Calculated properties

1. BaPdS2 in Cmcm, point defect Y(Ba), growth conditions giving the lowest defect formation energy: r²SCAN+rVV10 with HSE06 band edges (remark: further charges may be stable) formation energy with Fermi level in mid gap 0.90 eV
2. Bi5O7(NO3) in P21/c, La on Bi's site, site 4e at 0.35 0.69 0.91, in equilibrium with the phases into which the crystal would decompose: r²SCAN with HSE06 band edges formation energy with Fermi level in mid gap 0.20 eV
3. cubic scandium nitride, point defect Zn(Sc), growth conditions giving the lowest defect formation energy: r²SCAN with HSE06 band edges formation energy with Fermi level in mid gap 2.17 eV
4. ScIn(BO3)2 in R-3, point defect Sc(In), growth conditions giving the lowest defect formation energy: r²SCAN with HSE06 band edges (remark: further charges may be stable) formation energy with Fermi level in mid gap -0.05 eV